DFT results

HfZr2SSe5 [P3m1] by r2SCAN+D3(BJ) -> formation energy -1.6 eV per atom
UAu2 intermetallic [#63] by DFT (r2SCAN) (remark: doubtful: it includes the strain energy of another functional's geometry) -> formation energy -0.3 eV per atom